formula, symmetry, case, method, remark, result
Hf2Ta5C7, R-3m, "B substituting for C (site 4 of 4), 14.3% B", HISS, -, N(E) within ~0.4 eV of EF 0.202 states/eV per atom
Y2CuSe, "P2_1/m, #11", "neutral yttrium self-interstitial (Y_i), 32-atom cell", optB88-vdW, -, N(E) within ~0.4 eV of EF 0.662 states/eV per atom
Ti2MoAlC2, "P6_3mc, #186", "neutral vacancy on the aluminum sublattice (VAl), 48-atom cell", HSE06, -, N(E) within ~0.4 eV of EF 0.328 states/eV per atom
MgHfNi2, "P4/mmm, #123", -, optPBE-vdW, -, N(E) within ~0.4 eV of EF 0.708 states/eV per atom
Zr2VSe6, -, "neutral Zr-on-V antisite in a sheet, 36-atom cell", HSE06, -, N(E) within ~0.4 eV of EF 0.080 states/eV per atom; spin polarization P close to the Fermi level 80.70 %; total magnetic moment per cell 3 μB; largest on-site spin moment 1.164 μB
MnCoPtZn, "F-43m, #216", "nickel substitutional on cobalt (NiCo), 1 in 8", PBEsol, -, N(E) within ~0.4 eV of EF 0.625 states/eV per atom; spin polarization P close to the Fermi level 28.46 %; total magnetic moment per cell 34.55 μB; largest on-site spin moment 3.188 μB
Ta5Nb3C8, "P4/mmm, #123", "neutral vacancy on the tantalum sublattice (VTa) (site 2 of 2), 32-atom cell", r2SCAN, -, N(E) within ~0.4 eV of EF 0.306 states/eV per atom
Rh2Cu, "P-3m1, #164", -, HSE12s, -, N(E) within ~0.4 eV of EF 0.814 states/eV per atom
AuInSb, "F-43m, #216", -, PBEsol, -, N(E) within ~0.4 eV of EF 0.527 states/eV per atom
ZrPtPdIn, F-43m, "neutral Pd vacancy, 32-atom cell", r2SCAN+SOC, -, N(E) within ~0.4 eV of EF 0.562 states/eV per atom
Ag5Cu4, "C2/m, #12", -, r2SCAN, -, N(E) within ~0.4 eV of EF 0.286 states/eV per atom
Au2Sn3, "R-3c, #167", "platinum substitutional on gold (PtAu), 1 in 12", r2SCAN, -, N(E) within ~0.4 eV of EF 0.422 states/eV per atom
La2Pt4Ga3Si, "P-4m2, #115", "neutral silicon on the gallium site (SiGa) (4-fold site), 30-atom cell", HSE06, -, N(E) within ~0.4 eV of EF 0.441 states/eV per atom
Pt2Al3, P-3m1, "V substituting for Al (11-fold site), 1 in 27", mBEEF, -, N(E) within ~0.4 eV of EF 0.213 states/eV per atom; spin polarization P close to the Fermi level 11.47 %; total magnetic moment per cell 2.106 μB; largest on-site spin moment 2.009 μB
Ti2Sn, "P6_3/mmc, #194", "beryllium substitutional on tin (BeSn), 1 in 12", SOGGA11, "doubtful: the average over energy may be far from the value at the Fermi level itself, and can even change the other way", N(E) within ~0.4 eV of EF 0.995 states/eV per atom
Ti12AgZn3, "P4/mmm, #123", -, PBEsol, -, N(E) within ~0.4 eV of EF 1.296 states/eV per atom
Hf5Zr3C8, "P3m1, #156", "neutral vacancy on the zirconium sublattice (VZr) (site 2 of 3), 48-atom cell", HSEsol, -, N(E) within ~0.4 eV of EF 0.202 states/eV per atom
La2Cu3ZnAl4, "P-4m2, #115", "neutral vacancy on the aluminum sublattice (VAl) (site 2 of 3), 30-atom cell", HISS, -, N(E) within ~0.4 eV of EF 0.451 states/eV per atom
Sc3Te2S2, "P-1, #2", -, r2SCAN, -, N(E) within ~0.4 eV of EF 0.328 states/eV per atom
HfFeP, "Pnma, #62", "carbon substitutional on phosphorus (CP), 1 in 8", r2SCAN, -, N(E) within ~0.4 eV of EF 0.621 states/eV per atom
FeZn13, "C2/m, #12", "gallium substitutional on zinc (GaZn) (site 1 of 5), 3.85% Ga", r2SCAN+rVV10, -, N(E) within ~0.4 eV of EF 0.276 states/eV per atom
Zr5TaAsN5, "P1, #1", middle pair, PBEsol, -, N(E) within ~0.4 eV of EF 0.337 states/eV per atom
CoHfF6, "Fm-3m, #225", "copper substitutional on cobalt (CuCo), 1 in 4", r2SCAN, "doubtful: the run may have ended in a false, metastable or unconverged electronic or spin state", N(E) within ~0.4 eV of EF 0.361 states/eV per atom; spin polarization P close to the Fermi level -100 %
Sn2Si6C2Ge5P, Cm, far pair, r2SCAN+rVV10, -, N(E) within ~0.4 eV of EF 0.153 states/eV per atom
HfMn4Ga, "F-43m, #216", "cadmium substitutional on gallium (CdGa), 1 in 4", MS-PBEl, doubtful: the result may owe much to the strain of another method's geometry, N(E) within ~0.4 eV of EF 1.162 states/eV per atom; spin polarization P close to the Fermi level -14.30 %; total magnetic moment per cell 34.38 μB; largest on-site spin moment 2.386 μB
Ca3Mg7In4, "P-1, #2", -, r2SCAN+D3(BJ), -, N(E) within ~0.4 eV of EF 0.429 states/eV per atom
CaMg2Au2, "P4/mmm, #123", "neutral gold on the calcium site (AuCa), 30-atom cell", AM05, doubtful: the cell's symmetry or starting geometry may have kept it from a lower structure, N(E) within ~0.4 eV of EF 0.421 states/eV per atom
TiTa3W2N6, "P3m1, #156", "phosphorus substitutional on nitrogen (PN) (site 4 of 6), 16.7% P", PBEsol, -, N(E) within ~0.4 eV of EF 0.388 states/eV per atom; spin polarization P close to the Fermi level -1.71 %; total magnetic moment per cell 0.130 μB; largest on-site spin moment 0.060 μB
Sc5Pt4Sn, "P4/mmm, #123", "hafnium substitutional on scandium (HfSc) (site 3 of 3), 1 in 20", PBEsol, -, N(E) within ~0.4 eV of EF 0.689 states/eV per atom
Ir2NiCu2Al3, "Cmm2, #35", "neutral nitrogen interstitial defect (N_i), 32-atom cell", TM, -, N(E) within ~0.4 eV of EF 0.500 states/eV per atom
FeCu4S4, "I-42m, #121", "cobalt substitutional on iron (CoFe), 1 in 4", LDA, -, N(E) within ~0.4 eV of EF 0.527 states/eV per atom; spin polarization P close to the Fermi level 9.71 %; total magnetic moment per cell 14.85 μB; largest on-site spin moment 2.997 μB
rhombohedral LaCuO3, -, -, vdW-DF-cx, -, N(E) within ~0.4 eV of EF 0.264 states/eV per atom